OH-terminated α-cristobalite SiO2(101) with 4.9 OH nm⁻² as single silanols, reaction O-AlMeCl* + H2 → O-AlHCl* + CH4 (co-reactant's ligand exchange; following O-H* + AlMe2Cl → O-AlMeCl* + CH4; the grafted Al is bonded to one O and one OH of the surface), cell area 1.63 nm² / rev-vdW-DF2//r2SCAN+rVV10 (remark: not checked against measurements) / adsorption energy before reaction (negative if bound) -0.07 eV / reaction energy (from the separated reactants to the separated products) -0.14 eV / reaction energy (from the separated reactants to the adsorbed products, before desorption) -0.29 eV / desorption energy of the gaseous product 0.15 eV
β-Si3N4(10-10) with a mixed termination of 4.5 NH2 nm⁻² and 4.5 NH nm⁻², etch step (*N)Si(OH)3 + H2O(g) → *NH + Si(OH)4(g) (H2O breaking the last Si-N back bond; once the site has reacted with 2 H2O; the site also has a dative bond to *NH2), cell area 1.32 nm² / HSE06-D3(BJ)//r2SCAN+rVV10 (remark: not checked against measurements) / adsorption energy before reaction (negative if bound) -0.70 eV / reaction energy (from the separated reactants to the separated products) -0.06 eV / reaction energy (from the separated reactants to the adsorbed products, before desorption) -1.50 eV / desorption energy of the gaseous product 1.44 eV